DFT-PBEsol run on MoTiN2 in R3m finished: heat of formation = -0.89 eV per atom
AM05 run on TaTi2C3 in P-3m1 finished: heat of formation = -0.84 eV per atom